Calculated properties

Ag2GeO3(100) surface (Pmmn), 7.6 Å thick | DFT-PBEsol | γ_surf 0.68 J m⁻²
TiO2 (P3221), (10-11) surface, 7.8 Å film | DFT-HSE06 | calculated energy band gap 5.06 eV [measured: bulk TiO2 (phase not stated): band gap 3.0 eV (bulk)]
CuZn2As2O8(001) surface (P-1), 6.3 Å thick | DFT-r2SCAN | average nearest-neighbor distance 1.743 angstrom | geometric slab thickness excluding atomic radii 4.799 angstrom | shortest interatomic distance 1.668 angstrom
LaCu2Ge2 (I4/mmm), (100) surface, 8.5 Å film | DFT-r2SCAN (remark: doubtful: it includes the strain energy of another functional's geometry) | γ_surf 1.45 J m⁻²
Y2ScInN4 (R3m), biaxially strained by -3.6% in the (0001) plane | DFT-PBE | unit cell dimension a 3.265 angstrom | unit-cell edge length c 33.22 angstrom
hexagonal La2O2S(11-20) surface, 8.0 Å thick | WC | IP 3.94 eV
calcite-type FeBO3, Zn atom occupying a Fe lattice site (Zn(Fe)), 1 out of 8 | DFT-PBE | unit cell dimension a 4.658 angstrom | unit-cell edge length c 14.67 angstrom | avg. dopant–NN distance (6 neighbors) 2.129 angstrom | change in cell volume per atom 0.087 %
TiMo3N2 (Imm2), (010) surface, 6.3 Å film | DFT-r2SCAN | work function Φ 3.80 eV